Computed values

| Formula | Symmetry | System | Method | Remark | Result |
|---|---|---|---|---|---|
| amorphous mixed oxide of indium, gallium and zinc in the atomic proportions 3:1:1 | - | O atom (neighbours Ga at 1.88 Å (which has 4 O), In at 2.10 Å (4 O), In at 2.12 Å (5 O); 2.56 Å from the defect) at an O vacancy (charge +2; the missing O was bonded to 3 In; nearest metals In at 2.6 Å, In at 2.6 Å, In at 2.7 Å, In at 3.1 Å and In at 3.5 Å) | LAK on r²SCAN geometries | such values missed their lab check; a learned potential made the glass | ¹⁷O quadrupole coupling C_Q (eQV_zz/h) 5.07 MHz; asymmetry η_Q of the quadrupole coupling tensor 0.34 |
| α-AlF3 | No. 167 | substitutional Si on the F site | HSE06 hybrid DFT | a charge may not be stable; the host's gap may be too narrow | (2+/3+) thermodynamic transition level above the valence band edge 4.78 eV; (2+/3+) thermodynamic transition level below the conduction band edge 5.76 eV; (+/2+) thermodynamic transition level above the valence band edge 5.01 eV; (+/2+) thermodynamic transition level below the conduction band edge 5.52 eV |
| OH-terminated amorphous SiO2 (4.1 OH/nm²) | - | reaction O-H* + O-ZnMe* → (O)2Zn* + CH4 (later ligand exchange; following O-H* + ZnMe2 → O-ZnMe* + CH4; the grafted Zn is bonded to one O of the surface), 1.45 nm² slab cell | r²SCAN+rVV10 | one patch of a glass that a learned potential made | TS distance between the H and C atoms that become bonded 1.39 angstrom; TS distance between the Zn and O atoms that become bonded 2.11 angstrom; TS bond length of the O–H bond that is cleaved 1.30 angstrom; TS bond length of the Zn–C bond that is cleaved 2.07 angstrom; lower bound on the imaginary vibrational wavenumber of the transition state 1316 cm^-1 |
| the gas-phase dissociative electron attachment e⁻ + tBuI → tBu + I⁻ | - | parent molecule: tert-butyl iodide | ωB97M-V//ωB97X-D3(BJ) | not checked against measurements | 0 K thermochemical threshold energy -0.71 eV |
| Si(100)-2×1:H, with a single H on every dimer atom | - | reaction GeH4 → GeH3* + H* (opening one of the surface's Si-Si bonds), 1.18 nm² supercell, gas pressure 10 Pa | transition-state theory on ωB97M-V//r²SCAN+rVV10 | r2SCAN+rVV10 missed its lab check on sticking probabilities | Arrhenius parameter E_a for the rate constant from the adsorbed state at 250 °C 2.62 eV; log10 of the surface reaction rate constant relative to the adsorbed state, k in s⁻¹, T = 250 °C -12.7; log10 of the reverse rate constant in s⁻¹ at 250 °C -13.6; log10 γ (γ = reaction probability per collision) at 250 °C -25.3 |
| bare Mo(110) surface | - | (dimethylamino)dimethyl(octyl)silane adsorbed, lateral cell area: 1.54 nm² | r²SCAN+rVV10 | crowded by its periodic images | energy of molecular adsorption, with negative values meaning bound -2.14 eV |
| NH2/NH3-terminated AlN(0001) (3:1, one adsorbate on each top Al atom) | - | Cl atom (bonded to Zr; accepting an H bond from N; one of 4 alike) of intact adsorbed ZrCl4, areal coverage of 1.00 per square nanometer | r²SCAN on r²SCAN+rVV10 geometries | the slab has an unscreened polarization field | Cl Bader charge (ground state) -0.67 e; q_Bader(Cl) with the core hole (hole charge included) 0.04 e; Bader electrons gained by the adsorbate upon core-hole creation (overestimates the charge transfer) 0.19; initial-state ΔBE(Cl 2p3/2) range across like atoms (max − min) 0.34 eV |
| wurtzite Al0.67Sc0.33N with Si on 6.25% of the cation sites and compensating vacancies on 2.08% of the cation sites | - | stress-free, one quasi-random Al28Sc16Si3N48 cell | HSE06 hybrid DFT | not checked against measurements | cell length a 3.248 angstrom; lattice constant c 5.020 angstrom |
| bare Ru(0001) | - | reaction Ru(EtCp)(dmpd) → C14H19Ru* + H* (by C-H scission; Ru(EtCp)(dmpd) = (2,4-dimethylpentadienyl)(ethylcyclopentadienyl)ruthenium) at a full inhibitor layer of 3-hexyne (bound by hexyne → C6H9* + ½ H2; 3.2 per nm²), less one molecule per cell,, 1.57 nm² cell, gas at 10 Pa | transition-state theory on r²SCAN+rVV10 | not checked against measurements; an unconfirmed saddle; assumes that the H is carried off; with estimated vibrations | log10 of the site-normalized net reaction rate in s⁻¹ at 150 °C, with competing channels neglected -6.2; log10 of the site-normalized net reaction rate in s⁻¹ at 250 °C, with competing channels neglected -5.3; log10 of the site-normalized net reaction rate in s⁻¹ at 350 °C, with competing channels neglected -4.6 |
| gaseous VO(OiPr)3 | - | name: triisopropoxooxovanadium | ωB97M-V//ωB97X-D3(BJ) | - | V 3d contribution to the orbital occupied by the extra electron at the optimized anion geometry 79 %; O 2p contribution to the orbital occupied by the extra electron at the optimized anion geometry 12 %; fraction of the relaxed anion's excess-electron orbital outside the occupied free-atom shells 5 %; √⟨r²⟩ of the excess-electron orbital at the anion's equilibrium structure 1.2 angstrom |
| Fe(CO)⁻ formation by electron attachment to gas-phase FeF(CO) with loss of a neutral fluorine atom | - | - | ωB97M-V//ωB97X-D3(BJ) | not checked against measurements; spin-contaminated | 0 K thermochemical threshold energy 4.84 eV |
| FE BaTiO3 (tetragonal, P4mm, (001) orientation) between the Ni-terminated faces of two NiAl(001) electrodes shorted together | - | 16 cation planes thick, ending in TiO2 below and BaO above, CsCl-type NiAl strained to fit the film, abrupt single-domain model, polarized toward the top interface | PBEsol with a finer k-mesh on r²SCAN+rVV10 geometries | the same calculation in HSE06 missed its lab check; a band edge is near the Fermi level in r2SCAN+rVV10, so carriers may spill into the film | electron SBH at the interface on the tail side of the polarization vector 0.15 eV; E_C − E_F at the interface that the polarisation points towards 0.17 eV; depth of the valence-band maximum below the electrode Fermi level (P away from the interface) 1.67 eV; p-type Schottky barrier with polarisation pointing towards the interface 1.65 eV |
| the gas-phase reaction InCl2I → InCl2 + I | - | - | ωB97M(2)//PBE0-D3(BJ) | not checked against measurements | bond dissociation enthalpy (BDE) at 298 K 258.7 kJ mol⁻¹ |
| the gas-phase dissociation CuCp(NCMe) → Cu(NCMe) + Cp | - | NCMe: acetonitrile | ωB97M-V//ωB97X-D3(BJ) | not checked against measurements | BDE(0 K) 3.41 eV |
| hydroxylated m-HfO2(-111) with terminal and bridging OH coverages of 2.3 and 2.3 nm⁻² | - | surface O atom (bonded to 3 Hf, and to Si of the adsorbate; 1.0 Å below the adsorbate-free surface's top heavy atom) beside reacted SiCl4 (split into Cl3Si (on Hf and O) and Cl (on Hf)), areal coverage of 0.76 per square nanometer | r²SCAN ΔSCF on r²SCAN+rVV10 geometries | its lab check passed, but had no case like this; other products may be lower | E_B(O 1s) (adsorbate-free surface E_vac = 0, calibrated to one experimental line) 536.18 eV; E_B(O 1s) − E_B(substrate O 1s) 0.98 eV; O 1s BE shift from the substrate line (initial-state part only) 0.61 eV; final-state relaxation term in BE(O 1s) − BE(substrate O 1s) 0.37 eV |
| FSG dielectric (SiOF) with [F] = 7 at.% (Si36F8O68) | - | reaction Si-F + HBr → Si-Br + HF of one molecule with one Si-F bond, at one 1.59 Å bond picked for a low transition state, with the attacked Si bonded to 1 F and 3 O, and the leaving F to 1 Si, in the product | r²SCAN+rVV10 | the glass is a bond-switching model | Bader charge on Si at the site of attack 3.14 e; AIM charge on the bromine atom from the reactant molecule -0.69 e |